DFT results

ordered Co2Si0.5Ge0.5 [Pmn2_1] / SevenNet-l3i5 (machine-learned potential) / energy of mixing from Co2Si and Co2Ge in the Pnma structure: 11.43 meV/atom